Calculated properties

| Formula | Symmetry | Functional | Remark | Formation enthalpy [eV atom⁻¹] |
|---|---|---|---|---|
| trigonal Ag2CoCu5 | P3m1, No. 156 | r2SCAN meta-GGA | doubtful: it includes the strain energy of another functional's geometry | 0.2 |